Compound, Space group, Case, Functional, Substitution energy E_sub [eV]
YAu2Si2, "I4/mmm, #139", "Ge atom occupying a Si lattice site (GeSi), 1 of 10 replaced", HSE, 0.22